r2SCAN+rVV10 gives double-layer CuTe (remark: this method failed a lab check: work of separation) a work of separation of 0.336 J/m². HSE06 with spin–orbit coupling gives the junction between Ga0.8125Al0.1875N and In0.1875Al0.6875Ga0.125N grown on Ga0.8125Al0.1875N(0001) an electron barrier from the first layer into the second of 0.00760 eV, a calculated first layer's gap of 3.60 eV and a calculated second layer's gap of 3.80 eV.